Crystal & System & Method & Remark & Result \\
\hline
hydroxylated m-HfO₂(-111) termination (per nm²: 2.3 terminal OH, 2.3 μ-OH, 2.3 H₂O) & C atom (in C2H5Zn; bonded to 2 H, C and Zn) of the adsorbed product of the step O-H* + ZnEt2 → O-ZnEt* + C2H6, surface coverage 0.76 nm⁻² & PBEsol ΔSCF on r2SCAN+rVV10 geometries & not checked against measurements; the product may have lower forms & C 1s CLS relative to C bonded to 2 H, C and Zn in gas-phase DEZ -0.95 eV \\
bare (110)-oriented tungsten surface & C atom (in CH3N; bonded to 3 H and N) of the adsorbed product of the step NMe2* → NMe* + CH3* (earlier: NMe2 is adsorbed alone), surface coverage 0.88 nm⁻² & PBEsol ΔSCF on r2SCAN+rVV10 geometries & not checked against measurements; the product may have lower forms & core-level C 1s binding-energy shift (relative to C bonded to 3 H and N in gaseous HNMe2, after adding the adsorbate-free surface's work function) -1.30 eV \\